HSE06 run on HZO (HfZrO₄) (Pc), defect pair of a substitutional Ti impurity at the Hf site and interstitial H (Ti_Hf–Hᵢ), polar orthorhombic phase, Hf and Zr in alternate (001) planes, charge -2, spin 1/2, about C1 symmetry, nucleus: Zr with 7 O at 2.05 to 2.25 Å, 3.42 Å from the atom with the most spin (remark: not checked against measurements) finished: ⁹¹Zr nuclear quadrupole coupling constant (NQCC) = -20.8 MHz, asymmetry parameter η = 0.67
r²SCAN on HSE06 geometries run on monoclinic zirconia, defect pair of a substitutional Hf impurity at the Zr site and a substitutional Nb impurity at the Zr site (Hf_Zr–Nb_Zr), charge -1, spin 1, about C1 symmetry, nucleus: Zr with 7 O at 2.07 to 2.26 Å, 3.43 Å from the atom with the most spin (remark: not checked against measurements) finished: ⁹¹Zr nuclear quadrupole coupling constant (NQCC) = -20.8 MHz